orthorhombic YZn₁₀Ga₂ (#69) | DFT (r2SCAN) | volume-normalized absorption cross section of a small nanosphere in water (400–700 nm): 7.0 μm²/μm³ | volume-normalized absorption cross section of a small nanosphere in water (700–1350 nm): 2.7 μm²/μm³
tetragonal Mg₂ZnGa (#123) | DFT (r2SCAN) | volume-normalized absorption cross section of a small nanosphere in water (400–700 nm): 8.8 μm²/μm³ | volume-normalized absorption cross section of a small nanosphere in water (700–1350 nm): 1.3 μm²/μm³
orthorhombic HfNb₂Ru₅B₂ (#65) | DFT (r2SCAN) | volume-normalized absorption cross section of a small nanosphere in water (400–700 nm): 6.1 μm²/μm³ | volume-normalized absorption cross section of a small nanosphere in water (700–1350 nm): 1.7 μm²/μm³
monoclinic Sr₃Au₂Ga₄ (#12) | DFT (r2SCAN) | volume-normalized absorption cross section of a small nanosphere in water (400–700 nm): 33 μm²/μm³ | volume-normalized absorption cross section of a small nanosphere in water (700–1350 nm): 7.2 μm²/μm³